First-principles data

Calculations on interstitial K in monoclinic ZrO2 (space group P21/c) with DD-RSH-CAM (remark: further charges may be stable) yield an E(1+/0) - E$_{VBM}$ of 5.46 eV and an E$_{CBM}$ - E(1+/0) of 0.82 eV.
Calculations on F$_\text{O}$ in pectolite (NaCa$_2$Si$_3$O$_8$(OH)) (site 2i at 0.37 0.71 0.35) with r2SCAN with HSE06 band edges yield an E(1+/1-) - E$_{VBM}$ of 5.28 eV and an E$_{CBM}$ - E(1+/1-) of 1.48 eV.